a-InGaZnO4 (cooling rate 270 K/ps), O atom (bonded to 1 In and 2 Ga; 3.98 Å from the defect) at an O vacancy holding two H (charge +2; as one H on metal and a hydroxyl; the missing O was bonded to 2 In and 2 Ga; nearest metals Ga at 1.8 Å, In at 2.0 Å, Ga at 2.4 Å, In at 2.6 Å and In at 3.7 Å)
functional: LAK on r²SCAN geometries
remark: such values missed their lab check; a learned potential made the glass
oxygen-17 quadrupolar coupling C_Q: 5.17 MHz

amorphous oxide with a metal composition of In:Ga:Zn = 1:3:2, O atom (bonded to 1 In and 3 Zn; 2.80 Å from the defect) at an O vacancy holding one H (charge +1; as H on metal; the missing O was bonded to 2 Ga and 1 Zn; nearest metals Ga at 1.7 Å, Zn at 1.9 Å, Ga at 2.1 Å, Ga at 2.9 Å and In at 3.5 Å)
functional: LAK on r²SCAN geometries
remark: such values missed their lab check; a learned potential made the glass
oxygen-17 quadrupolar coupling C_Q: 1.63 MHz

amorphous In-Ga-Zn oxide (In:Ga:Zn = 3:1:2), O atom (bonded to 2 In and 2 Zn; 2.48 Å from the defect) at an O vacancy holding one H (charge -1; as H on metal; the missing O was bonded to 2 In, 1 Ga and 1 Zn; nearest metals Ga at 1.9 Å, Zn at 1.9 Å, In at 2.1 Å, In at 2.3 Å and In at 3.7 Å)
functional: LAK on r²SCAN geometries
remark: such values missed their lab check; a learned potential made the glass; metals trap two of the electrons, and in HSE06 such forms are almost never as stable as charge +1
oxygen-17 quadrupolar coupling C_Q: -2.43 MHz

a-InZnO (In:Zn = 1:3), O atom (bonded to 4 Zn at 1.97 to 2.09 Å), defect-free, quenched sample 4
functional: HSE06 on r²SCAN geometries
remark: such values missed their lab check; a learned potential made the glass
oxygen-17 quadrupolar coupling C_Q: -2.26 MHz